DFT results

* tetragonal Cs2SbOF5 (I4mm): r2SCAN+D3(BJ) heat of formation -2.67 eV atom⁻¹